Q: What does PET-OMat-S (machine-learned potential) give for LaMo2Si2C (P4/mmm)?
A: The V/N is 16.4 Å³ per atom.

Q: What does r²SCAN give for RuCoSc2C4 (P-4m2)?
A: The V/N is 10.8 Å³ per atom.

Task: estimate the HSE06 result for PdRb2Br3I (Amm2).
Answer: V/N 40.8 Å³ per atom

Task: estimate the PET-OMat-S (machine-learned potential) result for Mo3W2Nb2 (C2/m).
Answer: V/N 16.5 Å³ per atom